First-principles data

According to PBEsol, CaSrICl3 (space group R3m) has a bulk elastic modulus of 20 GPa. According to AFQMC, B1 lead(II) sulfide has a bulk elastic modulus of 62 GPa. As measured, it has a bulk modulus of 52.8 GPa. At the SevenNet-l3i5 (machine-learned potential) level, Ba2CuAuO4 (space group C2/m, No. 12) shows a bulk elastic modulus of 72 GPa. At the MACE-MPA-0 (machine-learned potential) level, TiAlNb2O8 (space group C222, No. 21) shows a bulk elastic modulus of 158 GPa. At the PBEsol level, Al2B6N5P3 (space group P3m1, No. 156) shows a bulk elastic modulus of 210 GPa. According to HSE06, In3SbSe2 (space group I4/mmm, No. 139) has a bulk elastic modulus of 54 GPa. At the PBEsol level, CdHgZn2Te3Se (space group Cm, No. 8) shows a bulk elastic modulus of 47 GPa. At the PET-MAD-S 1.6 (machine-learned potential) level, Zr6Ag3AlIn2 (space group Cmmm) shows a bulk elastic modulus of 99 GPa. According to PET-OMAD-S (machine-learned potential), ordered Si0.75Ge0.25O2 (space group C2, No. 5) has a bulk elastic modulus of 14 GPa. At the PBEsol level, CaInP (space group P3m1) shows a bulk elastic modulus of 45 GPa. According to LDA, Cs4ZnP2 (space group R-3m, No. 166) has a bulk elastic modulus of 18 GPa. According to HSE06, ordered Sr0.5Ca0.5Br (space group R-3m, No. 166) has a bulk elastic modulus of 7 GPa. At the MACE-MPA-0 (machine-learned potential) level, Ga3ScO6 (space group R-3, No. 148) shows a bulk elastic modulus of 171 GPa. According to PBEsol, Pb2SnMgSe4 (space group Pm, No. 6) has a bulk elastic modulus of 23 GPa. According to r²SCAN, In4PAsSb2 (space group P-42m) has a bulk elastic modulus of 52 GPa. According to PET-MAD-S 1.6 (machine-learned potential), In2Ga4AlAsSb6 (space group Cm, No. 8) has a bulk elastic modulus of 49 GPa.